At the phonons alone in PBEsol, at 300 K level, Ti2CS (P63/mmc) shows an electronic mean free path ℓ at T = 300 K of 20.7 nm.
At the phonons alone in PBEsol, at 300 K level, Pd2PtCdTl2 (#65) shows an electronic mean free path ℓ at T = 300 K of 14.2 nm.
At the phonons alone in PBEsol, at 300 K level, HfZr2Au (P42/mmc) shows an electronic mean free path ℓ at T = 300 K of 3.1 nm.
According to phonons alone in PBEsol, at 300 K, YbRu2As2 (#139) has an electronic mean free path ℓ at T = 300 K of 10.0 nm.
At the phonons alone in PBEsol, at 300 K level, LiTi3P4 (R-3m) shows an electronic mean free path ℓ at T = 300 K of 3.5 nm.
According to phonons alone in PBEsol, at 300 K, BaNi2Ge (#194) has an electronic mean free path ℓ at T = 300 K of 5.0 nm.
At the phonons alone in r2SCAN, at 300 K level, Sc2HfN (#194) shows an electronic mean free path ℓ at T = 300 K of 2.0 nm.
At the phonons alone in PBEsol, at 300 K level, LiPd2In (#139) shows an electronic mean free path ℓ at T = 300 K of 28.6 nm.
According to phonons alone in PBEsol, at 300 K, Os2Au3GaAl2 (#123) has an electronic mean free path ℓ at T = 300 K of 12.0 nm.
At the phonons alone in PBEsol, at 300 K level, NiIrZn2 (Fm-3m) shows an electronic mean free path ℓ at T = 300 K of 29.8 nm.
According to phonons alone in PBEsol, at 300 K, YScS2 (#166) has an electronic mean free path ℓ at T = 300 K of 4.2 nm.
At the phonons alone in PBEsol, at 300 K level, MgHf2RuRh2 (#123) shows an electronic mean free path ℓ at T = 300 K of 26.3 nm.
At the phonons alone in r2SCAN, at 300 K level, KBa4Zn2Al3Bi (#156) shows an electronic mean free path ℓ at T = 300 K of 12.3 nm.
At the phonons alone in PBEsol, at 300 K level, La2Cu2Br (#187) shows an electronic mean free path ℓ at T = 300 K of 2.3 nm.
According to phonons alone in PBEsol, at 300 K, D022 HfGa3 has an electronic mean free path ℓ at T = 300 K of 13.8 nm.
According to phonons alone in PBEsol, at 300 K, LiThH4 (#123) has an electronic mean free path ℓ at T = 300 K of 5.8 nm.
At the phonons alone in PBEsol, at 300 K level, Zr2Ge2SbTe (#99) shows an electronic mean free path ℓ at T = 300 K of 10.3 nm.
At the phonons alone in PBEsol, at 300 K level, LuAl2GeSi (#156) shows an electronic mean free path ℓ at T = 300 K of 13.5 nm.
According to phonons alone in PBEsol, at 300 K, CaCo2Si2 (#139) has an electronic mean free path ℓ at T = 300 K of 13.5 nm.
At the phonons alone in PBEsol, at 300 K level, LaRuGeH (#129) shows an electronic mean free path ℓ at T = 300 K of 6.7 nm.
At the phonons alone in PBEsol, at 300 K level, C15 LaRh2 (Fd-3m) shows an electronic mean free path ℓ at T = 300 K of 7.0 nm.
According to phonons alone in PBEsol, at 300 K, SrRu2As2 (#139) has an electronic mean free path ℓ at T = 300 K of 6.3 nm.
According to phonons alone in PBEsol, at 300 K, HfOs (#221) has an electronic mean free path ℓ at T = 300 K of 72.0 nm.
At the phonons alone in PBEsol, at 300 K level, Nb2N3 (P-4m2) shows an electronic mean free path ℓ at T = 300 K of 4.3 nm.